Calculated properties

crystal	system	method	remark	transition-state energy relative to the adsorbed state [eV]	ΔE‡ relative to the separated reactants [eV]
clean cobalt (0001) surface	reaction Co(CO)3(NO) → Co(CO)3* + NO*, cell footprint 0.84 nm²	r2SCAN+rVV10	this method missed its lab check on barriers	0.36	-2.31